Simulation summary

B2GP-PLYP-D3(BJ)//ωB97X-D3(BJ) gives the gas-phase dissociative ionization e⁻ + SnMe(SiH3) → SnMe + SiH3⁺ + 2 e⁻ (remark: not checked against measurements) a thermochemical threshold at 0 K of 10.22 eV. r²SCAN with HSE06 band edges + a hydrogenic model with r²SCAN's band mass gives the H_O defect in α-Ga2O3 (optimal growth conditions for doping, H at -0.71 eV and O at -3.34 eV on a chemical-potential scale where the pure elements are 0) (remark: not checked against measurements) a formation energy at the VBM for charge state 0 of 2.84 eV.